At the r2SCAN+SOC level, SrPt2Ag3 [P6/mmm] shows a near-Fermi-level density of states (DOS, window half-width ≈ 0.2 eV) of 0.335 states/eV per atom. According to LDA, tetragonal FeNi3Al4 [P4/mmm, #123] (+2.4% biaxial strain in the (100) plane, other dimensions held) has a near-Fermi-level density of states (DOS, window half-width ≈ 0.2 eV) of 0.610 states/eV per atom. At the LDA level, tetragonal La3AuGa2 [P4/mmm, #123] (remark: doubtful) shows a near-Fermi-level density of states (DOS, window half-width ≈ 0.2 eV) of 1.031 states/eV per atom. According to WC, InBNAs [R3m] has a near-Fermi-level density of states (DOS, window half-width ≈ 0.2 eV) of 0.047 states/eV per atom. At the LDA level, cubic YZr3N4 [Pm-3m, #221] shows a near-Fermi-level density of states (DOS, window half-width ≈ 0.2 eV) of 0.282 states/eV per atom. According to vdW-DF3-opt1, rhombohedral NbTa2C2 [R-3m, #166] has a near-Fermi-level density of states (DOS, window half-width ≈ 0.2 eV) of 0.327 states/eV per atom. According to WC, monoclinic TiTa4Mo [C2/m, #12] has a near-Fermi-level density of states (DOS, window half-width ≈ 0.2 eV) of 1.338 states/eV per atom. At the PBEsol level, Ti2CSi MAX phase (+1.5% biaxial strain in the (0001) plane, other dimensions held) shows a near-Fermi-level density of states (DOS, window half-width ≈ 0.2 eV) of 0.389 states/eV per atom, an elastic strain energy of 7.106 meV/atom and a mean in-plane stress σ∥ (positive = tensile) of 5.744 GPa.